DFT results

| compound | case | theory | remark | ⁶⁷Zn electric quadrupole coupling e²qQ/h [MHz] | EFG asymmetry parameter η | atomic spin population (Voronoi partitioning) [electrons] | PAW-sphere s spin population of the atom [electrons] | p-orbital spin population in the atom's PAW sphere [electrons] |
|---|---|---|---|---|---|---|---|---|
| zinc oxide | As_Zn center, charge +2, spin 1/2, about C3v symmetry, nucleus: Zn with 4 O at 1.96 to 2.03 Å, 5.13 Å from the atom with the most spin | HSE06 | this charge is never the stable one | 10.5 | 0.00 | 0.002 | 0.001 | 0.001 |